Simulation summary

Q: What does r²SCAN+SOC give for Ti2Al (I4/mmm)?
A: The average DOS within approximately ±0.4 eV of the Fermi level is 0.759 states/eV per atom.